NbInKCl<sub>6</sub> (P-31c, no. 163) was studied in r²SCAN+rVV10, where its ab-plane effective electron mass equals 4.9 mₑ and its effective electron mass in the c direction equals 9.7 mₑ.
Within DFT-r2SCAN, cadmium hexacyanoosmate(II) (P-31m, no. 162) is found to have an average partial charge on cadmium by Bader partitioning of 1.39 e, an average partial charge on osmium by Bader partitioning of 1.28 e, an average partial charge on carbon by Bader partitioning of 0.85 e and an average partial charge on nitrogen by Bader partitioning of -1.53 e.
PtCo<sub>4</sub>Ti (F-43m, no. 216) was studied in DFT-r2SCAN, where its average partial charge on titanium by Bader partitioning equals 1.49 e, its average partial charge on cobalt by Bader partitioning equals -0.10 e and its average partial charge on platinum by Bader partitioning equals -1.08 e.
Within DFT-r2SCAN, RbPb2Ta3O10 (P4/mmm) is found to have a 4p-projected electron count per Rb site in the occupied bands of 6.0, an occupied Rb 4p band centre relative to the VBM of -9.28 eV, a 6s-projected electron count per Pb site in the occupied bands of 1.9, an occupied Pb 6s band centre relative to the VBM of -5.50 eV, a 6p-projected electron count per Pb site in the occupied bands of 0.8 and an occupied Pb 6p band centre relative to the VBM of -3.47 eV.